Calculations on Sn(OMe)4 adsorbed on α-cristobalite SiO2(101) with 4.9 single silanols per nm² (coverage 0.61 per nm², intact) with rev-vdW-DF2//r²SCAN+rVV10 (remark: the same calculation in r2SCAN+rVV10 missed its lab check) yield an adsorption energy (negative if bound) of -1.41 eV.
Calculations on SiH2I2 adsorbed on Si(111), with one H on each top Si atom (coverage 0.87 per nm², intact) with r²SCAN+rVV10 (remark: not checked against measurements) yield an adsorption energy (negative if bound) of -0.30 eV.